RbBi4Se7 [No. 12] by r²SCAN → shear modulus 13 GPa, Young's modulus 32 GPa
Sc4Sb3Te [No. 65] by r2SCAN+rVV10 → formation energy -1.20 eV/atom